Computed values

| Formula | Space group | System | Method | Result |
|---|---|---|---|---|
| Ba3Zn2Ga2 | C2/m | - | r²SCAN | elastic stiffness C46 -3.4 GPa |
| VRh2Pt6 | C2/m | - | r²SCAN | magnetic moment on the vanadium atom -0.81 μ_B; magnetic moment on the rhodium atom 0.58 μ_B |
| NH4CrF4 | P42/mbc | - | r²SCAN+U+rVV10 | electron band mass 1.40 m_0 |
| RbHgPuCl6 | P-31c | - | r²SCAN+U | spontaneous magnetization 0.19 T |
| ZrNiGe2 | P4/nmm | - | r²SCAN | average Bader charge of Zr 1.56 e; average Bader charge of Ni -0.29 e; average Bader charge of Ge -0.64 e |
| Np(P2S6)2 | I41/a | Mössbauer hyperfine parameters of 237Np | r²SCAN | chemical isomer shift of neptunium with respect to NpAl2 3 mm/s |
| ordered Cs0.5Li0.5Te | I-42d | - | r²SCAN+rVV10 | R at λ = 450 nm 13 %; R at λ = 550 nm 13 %; R at λ = 633 nm 7 %; R at λ = 650 nm 7 % |
| Ta4GaC2S | P-6m2 | - | r²SCAN | formation enthalpy -0.68 eV/atom |